First-principles data

Within r²SCAN+SOC, hafnium lead carbide MAX phase (+1.5% biaxial strain parallel to (0001)) is found to have a mean atomic volume of 18 Å³ per atom. Within DFT (r2SCAN), Na2CdHfSe2Te2 [Fmm2] is found to have a mean atomic volume of 34 Å³ per atom. InLuK2O4 [P2/m, monoclinic] was studied in DFT (r2SCAN), where its mean atomic volume equals 15 Å³ per atom. Within HSE03+SOC, Cr4TaTi [F-43m, cubic] (-2% biaxial strain parallel to (110)) is found to have a mean atomic volume of 13 Å³ per atom.